PET-OMat-S (machine-learned potential) predicts that Ce3CoSn (space group Pm-3m, No. 221) has a lowest ω_opt(Γ) (< 0 if imaginary) of 51.29 cm^-1.

PET-OMAD-S+D3(BJ) (machine-learned potential) predicts that cinnabar (HgS) ((0001) in-plane biaxial strain of +3%, no out-of-plane cell relaxation) has a lowest ω_opt(Γ) (< 0 if imaginary) of 33.07 cm^-1.